First-principles data

DFT-r2SCAN predicts that BiMgO(PO$_4$) (P2$_1$/c) has an electrons per atom (filled shells, Bi 6s) of 1.8, a band centre from the valence band top (filled shells, Bi 6s) of -7.72 eV, an electrons per atom (filled shells, Bi 6p) of 1.3, a band centre from the valence band top (filled shells, Bi 6p) of -3.24 eV, an electrons per atom (filled shells, P 3p) of 1.0 and a band centre from the valence band top (filled shells, P 3p) of -5.12 eV. r2SCAN+rVV10 gives UTa$_2$OS$_6$Cl$_6$ (P$\bar{1}$) a field gradient Vzz (O) of -1.92 ×10²¹ V/m², a field gradient's asymmetry (O) of 0.71, a quadrupole coupling size (O) of 1.19 MHz and a highest NQR line (O) of 0.329 MHz.